{"formula": "niobium silicide (NbSi2)", "sg": "No. 180", "case": "randomly located silicon vacancy defects (V_Si), 3.2 per 100 lattice sites, or 5% of the Si sites", "xc": "PBEsol", "typical distance from Nb to the nearest Nb [Å]": 3.22, "typical distance from Nb to the nearest Si [Å]": 2.60, "typical distance from Si to the nearest Si [Å]": 2.56}
{"formula": "Al3Nb intermetallic", "sg": "No. 139", "case": "randomly located niobium vacancy defects (V_Nb), D022 structure, 3.1 per 100 lattice sites, or 12% of the Nb sites", "xc": "PBEsol", "typical distance from Nb to the nearest Nb [Å]": 3.80, "typical distance from Nb to the nearest Al [Å]": 2.70, "typical distance from Al to the nearest Al [Å]": 2.69}